DFT results

| formula | symmetry | system | theory | result |
|---|---|---|---|---|
| ordered Bi2Se2.5S0.5 | C2/m | - | TASK | computed bandgap energy 0.75 eV |
| TlHgO | C2/m | - | hybrid DFT (HSE06) | computed bandgap energy 1.57 eV |
| AgMg2AlTe4 | I-42m | - | hybrid DFT (HSE06) | net magnetization 0.00 Bohr magnetons per atom |
| SrMnTeO6 | P312 | - | HSE06, on the structure from r2SCAN | ε_inf 3.81 |
| Cu3MgFe2O8 | C2/m | - | r2SCAN+U | largest atomic magnetic moment 3.62 μ_B; magnetization 0.00 T; abs(P(EF)) 0.00 %; magnetic energy difference ΔE = E_other − EFM (lowest-energy other order) -58 meV per magnetic atom |
| MgHg2CdS4 | I-42m | - | DFT (r2SCAN) | Debye-averaged speed of sound 1.92 km/s; maximum speed of sound in any direction 4.08 km/s; lowest elastic wave velocity along any direction 1.27 km/s; polycrystalline specific acoustic impedance ρv_L 21.2 MRayl; Cahill's glass limit of the phonon thermal conductivity at 300 K 0.45 W/mK |
| CaLa2TiO6 | P21/c | (010) surface | DFT (r2SCAN) | surface energy per unit area 0.98 J/m² |
| CsSb2S4 | P-1 | (10-1) surface | r2SCAN+rVV10 | surface energy per unit area 0.23 J/m² |
| CuGaSiSe4 | I-4 | - | perturbation theory (r2SCAN) | electronic contribution to the dielectric constant as entered in AMSET 7.5 |
| Ba3TiS5 | I4/mcm | - | DFT (r2SCAN) | shear modulus 24 GPa; Young's modulus of elasticity 61 GPa |
| Zn2GeSiAs4 | I-4 | - | Boltzmann equation in r2SCAN | ratio of κL in the most conductive direction to that in the least conductive at 300 K (Boltzmann transport, r²SCAN) 1.01; lowest principal lattice thermal conductivity at 300 K from the phonon Boltzmann equation with r2SCAN force constants 19.18 W/mK; mean relative phonon linewidth at 300 K (r2SCAN) 0.5 %; r2SCAN BTE lattice thermal conductivity at 300 K, averaged over x, y and z 19.34 W/mK |
| delta-AuSn | - | - | r2SCAN, from the optical spectrum | intraband plasma energy ħω_p 7.39 eV |
| BaZn2O3 | Immm | - | DFT (r2SCAN) | net magnetization 0.00 Bohr magnetons per atom |
| InTeS | P21/c | - | strained cells' stresses (r2SCAN+rVV10) | longitudinal elastic constant supplied to AMSET 59 GPa |
| NiIrSi | F-43m | - | DFT-PBEsol | resistivity of a square wire of width 8 nm at 300 K 14.8 μΩ·cm |
| In3Te | Imma | - | Meep, on r2SCAN+rVV10 | 193 nm extinction ratio as a wire-grid polarizer 7.4 dB; transmittance of the wire-grid polariser at a wavelength of 193 nm 26 % |